DFT results

DFT-HSE06 gives O at the P position in Ca4GeP4 (P42/nmc) (remark: further charges may be stable) a (1+/1-) transition level above the valence band of 0.71 eV and a (1+/1-) transition level below the conduction band of 0.10 eV.

r2SCAN+rVV10 gives TaSe4Cl6 (P-1) an energy separation to the next valence band of the same spin of 1.26 eV.